r2SCAN predicts that Cs₃PoF₈ in I4̄2m has a site moments (Po) of 0.13 μB. r2SCAN+U predicts that BaSrNiO4 in I4mm has a site moments (Ni) of 0.96 μB. r2SCAN predicts that Sc₃Sn in P6₃/mmc has a site moments (Sc) of 0.57 μB and a site moments (Sn) of -0.10 μB. r2SCAN gives V4Cr5Al in P4/mmm a site moments (Al) of -0.06 μB. r2SCAN gives Zr₃RuAl₃Si₂ in P6̄2m a site moments (Zr) of 0.06 μB. r2SCAN predicts that HfFeZn₂ in Cmcm has a site moments (Hf) of -0.26 μB and a site moments (Fe) of 2.57 μB. r2SCAN predicts that Co2Ni5Rh4 in C2/m has a site moments (Co) of 2.11 μB. r2SCAN gives Rb₃Cr₂US₆ in C2/m a site moments (Cr) of 3.12 μB and a site moments (U) of 2.19 μB. r2SCAN+rVV10 predicts that Cs3Ta2OCl10 in I4/mmm has a site moments (Ta) of 0.18 μB and a site moments (O) of -0.05 μB. r2SCAN gives Y₁₂Co₆Te in Im3̄ a site moments (Y) of -0.10 μB and a site moments (Co) of 0.96 μB. r2SCAN predicts that Y3C2 in R-3c has a site moments (Y) of 0.05 μB and a site moments (C) of 0.04 μB. r2SCAN+rVV10 gives RbK₂PuBr₆ in P2₁/c a site moments (Pu) of 4.80 μB. r2SCAN predicts that CoNi₂AuN in P4/mmm has a site moments (Co) of 1.75 μB, a site moments (Ni) of 0.21 μB and a site moments (N) of 0.10 μB. r2SCAN+rVV10 gives Y₈GaGe₃Te₄ in R3̄m a site moments (Ga) of 0.08 μB. r2SCAN+rVV10 predicts that Na₂NpI₈ in C2/m has a site moments (Np) of 3.11 μB. r2SCAN predicts that MgRh₂RuO₆ in R3 has a site moments (Ru) of 1.08 μB.